| Crystal | Symmetry | System | Theory | Remark | Result |
|---|---|---|---|---|---|
| bare Al(111) | - | band of the Al-O stretch of O bonded to Al and Mo (mixed with the antisymmetric Al-O stretch of O bonded to three Al; one mode per cell) at the reacting site after the step MoO2Cl2 → MoOCl2* + O*, 1.1 nm² cell | r²SCAN+rVV10 | such values missed their lab check in r2SCAN+rVV10; the product may have lower forms | harmonic vibrational frequency 641 cm^-1 |
| ZnO in the NaCl (B1) structure with 4.17% yttrium on the metal sites and compensating metal vacancies on 2.08% of them | - | unstressed, disorder represented by a single Zn₄₅Y₂O₄₈ quasirandom cell | r2SCAN | not checked against measurements | a-axis lattice constant 4.294 Å |
| bare molybdenum (110) substrate | - | band of the in-plane vibration of H bonded to three Mo (mixed with the up-and-down vibration of H bonded to three Mo; the higher in wavenumber of 2 such; one mode per cell) at the reacting site after the step N2H4 → NHNH2* + H* (N2H4 dissociates at a bond to H), slab model with a cell area of 1.1 nm² | PBEsol | not checked against measurements; the product may have lower forms | I_IR per cell (E ⊥ surface) 0.2 km/mol |
| adsorbate-free rutile-type GeO₂(110) | - | ordered monolayer of the sulfonic acid C10H5F17O3S (R-SO3H → RSO3* + H*, R = 1H,1H,2H,2H-perfluorodecyl, H* on a surface anion), 1-molecule cell, 2.8 molecules/nm² | BEEF-vdW on rev-vdW-DF2 geometries | this kind of calculation missed its lab check; sensitive to the slab's thickness; such changes were mostly too negative | surface-dipole contribution to the work function change on coating (vacuum-level step, no band bending) -0.91 eV |
| hexagonal V₂AlC | P6₃/mmc | tin diffusing by the vacancy mechanism, substituting for Al, as a complex with a vacant Al site | RPBE on r²SCAN geometries | not checked against measurements | vacancy–solute binding energy, positive for attraction 0.34 eV |
| cubic W | Im-3m | random substitution of tungsten by tantalum, mean over directions with stationary atoms, 25.0 defects for every 100 sites of the host lattice | LDA + Kubo-Greenwood on PBEsol geometries | the extrapolation to zero broadening is over 20% unsure; spin-orbit coupling, which is left out, would probably raise it | ρ_0 5.3 micro-ohm cm; residual electrical resistivity normalized by defect concentration 0.21 μΩ cm per % of sites |
| a-InGaO (In:Ga = 1:5) | - | O atom (bonded to 3 Ga; 3.79 Å from the defect) at interstitial H (charge +1; as a hydroxyl; nearest metals Ga at 2.4 Å, Ga at 2.5 Å, Ga at 2.6 Å, Ga at 2.8 Å and Ga at 3.1 Å) | r2SCAN | such values missed their lab check; a learned potential made the glass; includes a lasting rearrangement of the glass | oxygen-17 quadrupolar coupling C_Q 6.71 MHz; quadrupole asymmetry parameter η 0.07 |
| a-Al₂O₃ on a-In₃GaZn₂O₈ | - | O atom (bonded to 2 Al at 1.77 to 1.79 Å and 1 In at 2.18 Å; 2.6 Å from the defect's centre; 2.2 Å into the amorphous Al2O3 from the interface) at an O vacancy (charge +2; 1.2 Å into the amorphous Al2O3 from the interface) in a stack | PBEsol ΔSCF on HSE06 geometries | atoms' shifts narrowly missed their lab check; one small model of the interface; includes a wider rearrangement of the stack | O 1s CLS vs. mean BE inside defect-free a-Al₂O₃ -0.22 eV; initial-state contribution to the O 1s core-level shift relative to the mean line position inside defect-free amorphous Al₂O₃ 0.24 eV; final-state relaxation component of the oxygen 1s photoemission shift from the average line inside the amorphous Al₂O₃ before the defect is introduced -0.46 eV |
| monoclinic HfO₂ | P2₁/c | (Nᵢ–Ti_{Hf}) defect complex, charge +3, atom: Ti with 6 O at 1.84 to 2.34 Å and 1 N at 2.29 Å, part of the defect | r²SCAN ΔSCF | such values missed their lab check, which had only other elements | Ti 2p core-level shift with respect to Ti_Hf in the 0 charge state 0.18 eV; initial-state contribution to the Ti 2p core-level shift relative to substitutional Ti on the Hf site in charge state 0 0.09 eV; Ti 2p XPS shift due to final-state effects (referenced to titanium substituting for hafnium in the 0 charge state) 0.09 eV |
| hydroxylated monoclinic ZrO2(001), with 7.5 bridging OH per nm² | - | band of the bend of OH bonded to Mo and two Zr (the lower in wavenumber of 2 such; one mode per cell) at the reacting site after the step O-H* + MoO2Cl2 → O-MoO2Cl* + HCl, 1.1 nm² cell | r²SCAN+rVV10 | the product may have lower forms; less sure, as it couples to atoms that were held | share of the assigned vibration in the band 80 % |
| gas-phase dissociation MgCpPh → MgCp + Ph | - | - | B2GP-PLYP-D3(BJ)//ωB97X-D3(BJ) | not checked against measurements | bond dissociation energy D_0 3.21 eV |
| gas-phase ligand exchange MoCp2Cl2 + AlCl3 → MoCpCl3 + AlCpCl2 | - | - | r²SCAN-D4//ωB97X-D3(BJ) | not checked against measurements | enthalpy of reaction at 298 K 76.2 kJ mol⁻¹ |
| initially bare GaAs(110), after adsorbing 8.9 Br per nm² | - | reaction HBr(g) → Br(surface) + 1/2 H2(g), 1.35 nm² cell | rev-vdW-DF2//r²SCAN+rVV10 | r2SCAN+rVV10 missed its lab check on metals; a rebuilt layer, which a real surface needn't reach | coverage-averaged reaction energy, 0 → this coverage -0.94 eV |
| a-InGaO (In:Ga = 1:1) | - | O atom (bonded to 3 In and 1 Ga at 1.85 to 2.51 Å), non-defective cell, melt-quench realization 6 | LAK on r²SCAN geometries | such values missed their lab check; a learned potential made the glass | oxygen-17 quadrupolar coupling C_Q -3.66 MHz |
| AlN | - | (Ge_{Al}–Ca_{Al}) defect complex, charge -1, spin 1/2, about C1 symmetry, nucleus: Al with 4 N at 1.83 to 1.90 Å, 3.27 Å from the atom with the most spin | PBEsol on HSE06 geometries | this charge is never the stable one; the isotropic part lacks core polarization | isotropic ²⁷Al HFCC 28.1 MHz; ²⁷Al dipolar hyperfine coupling b (A_∥ = a_iso + 2b) 2.07 MHz |
| bare iridium (111) substrate | - | band of the wag of CH2 bonded to C and Ir (mixed with the rock of CH3 bonded to C; one mode per cell) at the reacting site before the step ZnEt* → Zn* + Et* (earlier: ZnEt2 dissociates at its bond to Et), slab model with a cell area of 1.0 nm² | rev-vdW-DF2 | such values missed their lab check in r2SCAN+rVV10 | harmonic vibrational frequency 1128 cm^-1 |